DFT results

Formula & Space group & Case & Method & Theoretical electronic band gap [eV] \\
\hline
Hf₂TaNbN₂ & P4mm & - & HSE06 hybrid DFT & 0.0 \\
HfNiGe (110) & F4̄3m & 8.2-Å-thick slab & HSE03 & 0.2 \\
Ca₅Li & P1̄ & - & HISS & 0.0 \\
Sc₄Pd₂Al (0001) & R3̄m & 7.3-Å-thick slab & MS-B86bl & 0.0 \\